Calculated properties

Calculations on adsorbed N2 on Al/Ru-terminated RuAl(110) with rev-vdW-DF2 (remark: this method missed its lab check on binding energies) yield a ΔG_ads (harmonic approximation, 200 °C, 10 Pa) of 0.17 eV, a ΔG_ads (harmonic approximation, 300 °C, 10 Pa) of 0.38 eV and a ΔG_ads (harmonic approximation, 400 °C, 10 Pa) of 0.60 eV.